## ferroelectric orthorhombic HfO<sub>2</sub>, W<sub>Hf</sub>, charge -3, spin 1/2, about C1 symmetry, nucleus: O with 1 W at 2.03 Å and 3 Hf at 2.04 to 2.86 Å, 2.03 Å from the atom with the most spin
r2SCAN on HSE06 geometries results
remark: the electron may be partly the host's own
site spin magnetisation (Voronoi-cell integration): 0.056 electrons

## an SnS-type monolayer of PbSnSSe (Sn and Se above, Pb and S below), second-lowest form kept from a search in a 2×2 cell, on the polar form's lattice, space group Cmm2
r2SCAN+rVV10 results
remark: not checked against measurements; only roughly relaxed, and may have returned to the polar or another known form
total-energy difference E − E(polar): 6.00 meV per 4-atom cell
magnitude of the electrostatic potential step across it: 0.78 V
geometric thickness (between the outermost planes of atomic centers): 2.82 Å

## gas-phase ion-pair formation e⁻ + Fe(C2Me2)(CO)4 → Fe(C2Me2)(CO)3⁻ + CO⁺ + e⁻, C2Me2: 2-butyne
r2SCAN-D4//ωB97X-D3(BJ) results
remark: not checked against measurements; the double hybrid and the other functionals disagree
thermochemical threshold E<sub>th</sub>(0 K): 13.01 eV

## 0.5 ML O(3-fold hollow)/Mo(110)-(2×1), W atom (bonded to 5 Cl, and to O of the surface) of intact adsorbed WCl5, coverage 0.89 per nm²
r2SCAN on r2SCAN+rVV10 geometries results
remark: partly dissociated, with a bond stretched by over 18%; at best metastable, as a reacted form is lower; may include a change of magnetic state
Bader charge on W in the core-hole state, including the charge of the hole: 1.75 e
W local magnetic moment (spin part, with core hole): -2.04 Bohr magnetons
extra electrons in the adsorbate's Bader volumes with the core hole relative to the ground state (overestimate of charge transfer): 1.11

## a-LaAlO<sub>3</sub>, reaction Al-O + H2 → Al-H + H-O of one molecule with one Al-O bond, at one 1.81 Å bond picked as typical, with the attacked Al bonded to 5 O, and the leaving O to 2 Al and 1 La at angles of 114° and 125° to the bond
r2SCAN+rVV10 results
remark: a learned potential made the glass; other bonds change too; the attacked bond doesn't fully break
ΔZPE‡ relative to the separated gas molecule and glass host: 0.15 eV
zero-point vibrational energy correction to the reaction energy (isolated molecule and bare glass as reactants): 0.22 eV

## zinc-blende SiC, (B<sub>Si</sub>–C<sub>Si</sub>) defect complex, 3C polytype, charge +1, Cs symmetry, local vibrational mode: the highest of 6, mainly a stretch of C-C
r²SCAN results
remark: the structure may be metastable in r2SCAN
proportion of the vibrational mode's kinetic energy localised on the carbon of the defect: 0.53
fractional contribution to the mode kinetic energy from one C neighbor 1.50 Å from the defect's C: 0.40
angle of the mode eigenvector to a ⟨111⟩ axis at the defect's carbon atom: 24 °

## gaseous TeH(NEtMe), name: (ethylmethylamido)hydridotellurium
G0W0@ωB97X-D3(BJ)//ωB97X-D3(BJ) results
remark: not checked against measurements
binding energy of the occupied level numbered 14 from the HOMO, degenerate sets counted once: 21.5 eV
binding energy of the occupied level numbered 15 from the HOMO, degenerate sets counted once: 24.1 eV
binding energy of the occupied level numbered 16 from the HOMO, degenerate sets counted once: 27.8 eV

## HfN (100) surface, bare before adsorption, with 4.9 × 10¹⁴ F atoms/cm² adsorbed, reaction 1/2 F2(g) → F(surface), 0.81 nm² cell
RPBE//r2SCAN+rVV10 results
remark: not checked against measurements; r2SCAN+rVV10's magnetism here may be an artefact
mean differential reaction energy over the range from zero to this coverage: -4.92 eV
avg. reaction energy, initial coverage 2.5 nm⁻², final coverage as stated: -4.88 eV

## Si(100)-2×1 surface saturated with H–Si–Si–OH dimers, all oriented the same way within a row, C atom (in a molecule with no bond to the surface; bonded to 2 H, O and C) of intact adsorbed SiMe3(OEt), coverage 0.85 per nm²
HSE06 ΔSCF on r2SCAN+rVV10 geometries results
remark: its lab check passed, but had no case like this; the surface is metastable, as it has a lower form
C 1s core ionization energy (relative to the vacuum level of the surface with no adsorbate, calibrated using one experimental peak): 291.84 eV

## adsorbate-free Pt(111), recoil ejection of Pt from the surface, kick along the outward normal to the Pt atom, which has 9 Pt-Pt bonds to the surface and is outermost, 0.80 nm² cell at 0 K, one trajectory after a recoil of 7.781 eV
r2SCAN molecular dynamics results
local moment μ_Pt (within atomic spheres, t = 21.26 fs): 0.20 Bohr magnetons
local moment μ_Pt (within atomic spheres, t = 38.55 fs): 0.19 Bohr magnetons
local moment μ_Pt (within atomic spheres, t = 61.22 fs): 0.38 Bohr magnetons
local moment μ_Pt (within atomic spheres, t = 82.81 fs): 0.56 Bohr magnetons
local moment μ_Pt (within atomic spheres, t = 114.23 fs): 0.72 Bohr magnetons
local moment μ_Pt (within atomic spheres, t = 150.23 fs): 0.86 Bohr magnetons

## the reaction Al(C2H5)3* → Al(C2H5)2* + C2H5* on Al-terminated θ-CuAl2(001) precovered with 2.2 hfac per nm², 1.83 nm² cell, hfac: hexafluoroacetylacetonate
rev-vdW-DF2 results
remark: this method missed its lab check on clean surfaces' barriers; the barrier may be too high, as the path starts above the reactants' lowest state; the surface itself rearranges; counts from the reactant's rearranged layer; the top may be too high, as its layer is in a higher form than the reactant's; the search may have missed a lower arrangement of the layer; any barrier to entering the layer is left out; only an estimate, as no saddle converged
apparent activation barrier, referenced to the gas-phase reactant: -0.26 eV

## corundum (Al<sub>2</sub>O<sub>3</sub>), (Ga<sub>Al</sub>–H<sub>i</sub>) defect complex, net spin 0 μB at charge +1 and 1 μB at charge 0, in a metastable form at charge +1
r²SCAN results
remark: one charge is never the lowest (negative U); other motions may carry the capture; the carrier changes its orbital on the way; one vibration describes it poorly; from an extrapolated curve; such barriers missed their lab check, and real ones can be far lower
ΔE<sub>b</sub> for h⁺ capture (Marcus), initial charge state 0: 0.06 eV